crystal & functional & net magnetic moment μ [μB/atom] \\
\hline
β-CaCr2O4 & r2SCAN & 0.0 \\